Simulation summary

KCoO$_2$ (I$\bar{4}$2d) / HSE06 / computed least direct gap 2.81 eV / density 3.59 g/cm³; vs experiment: KCoO2 (tetragonal, P4/nmm): density 3.65 g/cm³ (powder, directly measured, not X-ray density)
K$_2$Fe$_5$S$_6$ (F222) / r²SCAN / largest atomic moment 3.09 μB / magnetisation 0.00 T / lead of parallel spins over the best other order -204 meV per magnetic atom
tetragonal NaCo₂Ge₂ (I4/mmm) / r²SCAN / volume 15.4 Å³/atom
K$_2$Pd$_3$S$_4$ (Fddd) / PBE / computed least direct gap 1.27 eV
Ba$_2$Cd$_2$I (P$\bar{6}$m2) / r²SCAN / volume 40.2 Å³/atom
Tl$_2$MoSiF$_6$ (Fm$\bar{3}$m) / r2SCAN+U / density 5.89 g/cm³ / energy above competing phases 371 meV/atom
AlPO4 (Cmcm) / r2SCAN+rVV10 / shear modulus 106 GPa / Young's modulus 255 GPa; vs experiment: AlPO4 (berlinite, P3121): shear modulus 33 GPa (single crystal, 298 K, isotropic average)
GdPt2BeSi (I4mm) / PBE / volume 16.3 Å³/atom